At the MACE-MPA-0 (machine-learned potential) level, CdHgZn3Se5 (R3m) (remark: without LO-TO splitting) shows a top optical phonon of 219 cm⁻¹.
According to PET-OMAD-S (machine-learned potential), AlAuGeSe4 (I-4) (remark: without LO-TO splitting) has a top optical phonon of 350 cm⁻¹.
According to PET-OMat-S+D3(BJ) (machine-learned potential), ordered As2S1.5Te1.5 (Cm) (remark: without LO-TO splitting) has a top optical phonon of 300 cm⁻¹.
According to PBEsol, CuRuW (I4mm) (remark: without LO-TO splitting) has a top optical phonon of 238 cm⁻¹.
At the rVV10 level, BiCrI6 (C2) (remark: without LO-TO splitting) shows a top optical phonon of 209 cm⁻¹.
According to EAM (force field), C15 ZrCo2 (Fd-3m) (+1% biaxial strain in the (001) plane) (remark: without LO-TO splitting) has a top optical phonon of 373 cm⁻¹.
According to SevenNet-l3i5 (machine-learned potential), Cr2SbTe6 (P-31m) (remark: doubtful: it relaxed to a cell whose proportions differ from the given one's by over 8%; without LO-TO splitting) has a top optical phonon of 214 cm⁻¹.
According to MACE-MPA-0 (machine-learned potential), ErV2 (P6/mmm) (remark: doubtful: it relaxed to a cell whose proportions differ from the given one's by over 8%; without LO-TO splitting) has a top optical phonon of 116 cm⁻¹.
At the LDA level, K2N2Ti (P-3m1) (remark: without LO-TO splitting) shows a top optical phonon of 590 cm⁻¹.
At the PET-OMAD-S (machine-learned potential) level, Ag9Cu (P4/m) (remark: without LO-TO splitting) shows a top optical phonon of 180 cm⁻¹.
According to vdW-DF2, HfS2Se4Sn2 (P3m1) (remark: without LO-TO splitting) has a top optical phonon of 279 cm⁻¹.
According to MACE-MPA-0 (machine-learned potential), MgMnNZn2 (P4/mmm) (remark: not the ground state; without LO-TO splitting) has a top optical phonon of 451 cm⁻¹.